- Sc$_{2}$InSi$_{2}$ (P4/mbm): SevenNet-l3i5 (machine-learned potential) G$_{VRH}$ 34.07 GPa, Young's modulus E in the Hill approximation 90.63 GPa, second-order elastic constant C$_{11}$ 119.2 GPa, second-order elastic constant C$_{12}$ 64.93 GPa, second-order elastic constant C$_{13}$ 74.55 GPa, second-order elastic constant C$_{33}$ 139.9 GPa
- ordered Mg$_{2}$Si$_{0.75}$Ge$_{0.25}$O$_{4}$ (Pm): rigid-ion Morse (force field) G$_{VRH}$ 57.83 GPa, Young's modulus E in the Hill approximation 149.4 GPa, highest zone-center phonon frequency of the computed cell 908.2 cm^-1, excess enthalpy over a mechanical mixture of Pnma Mg$_{2}$SiO$_{4}$ and Pnma Mg$_{2}$GeO$_{4}$ 2.998 meV per atom, VRH Poisson's ratio 0.292, polycrystalline P-wave velocity 7.657 km/s
- SrAl2O4 (C2): GGA-PBEsol G$_{VRH}$ 43.14 GPa, Young's modulus E in the Hill approximation 109.8 GPa, VRH Poisson's ratio 0.272, polycrystalline P-wave velocity 6.237 km/s, transverse acoustic velocity v$_{T}$ in polycrystalline form 3.489 km/s, Debye temperature from elastic constants 482.5 K
- Ta$_{2}$Nb$_{2}$C$_{5}$ (Cm): PET-OMat-S (machine-learned potential) G$_{VRH}$ 155.6 GPa, Young's modulus E in the Hill approximation 384.3 GPa, highest zone-center phonon frequency of the computed cell 676.3 cm^-1, excess enthalpy over a mechanical mixture of I4/m Ta$_{4}$C$_{5}$ and I4/m Nb$_{4}$C$_{5}$ 1.166 meV per atom, VRH Poisson's ratio 0.235, polycrystalline P-wave velocity 6.990 km/s